| formula | symmetry | functional | remark | mixing energy relative to CsBiH and RbBiH in the C2/m structure [meV atom⁻¹] |
|---|---|---|---|---|
| ordered Cs₀.₅Rb₀.₅BiH | P1 | DFT-r2SCAN | doubtful | 4.491 |
| ordered Cs₀.₇₅Rb₀.₂₅BiH | P1 | MS-PBEl | doubtful: it includes the strain energy of another functional's geometry | -0.784 |